Simulation summary

Within hybrid DFT (HSE06), Y36VW5O72 (P-1) is found to have a theoretical bandgap of 0.00 eV.

HfIrCu (Cmcm) was studied in DFT (r2SCAN), where its enthalpy of formation equals -0.56 eV per atom.

Within HSE06, as a correction to r2SCAN+rVV10, RbSmGeSe₄ (0 0 1) (P2₁2₁2₁) (remark: 4f levels left out) is found to have an ionisation energy (IE) of the most stable crystal face calculated with HSE06 of 4.13 eV and an E_vac − E_C (HSE06) of 1.68 eV.

Ta₂₇N (I4/mmm) (no spin) was studied in DFT (r2SCAN), where its enthalpy of formation equals -0.11 eV per atom.